Calculated properties

| formula | space group | method | result |
|---|---|---|---|
| uranium ruthenium silicide URuSi | Pnma | DFT (r2SCAN) | Bader partial charge averaged over U sites 1.25 e; Bader partial charge averaged over Ru sites -1.05 e; Bader partial charge averaged over Si sites -0.21 e |
| C6H3OP | Pnma | r2SCAN+rVV10 | Bader partial charge averaged over H sites 0.25 e |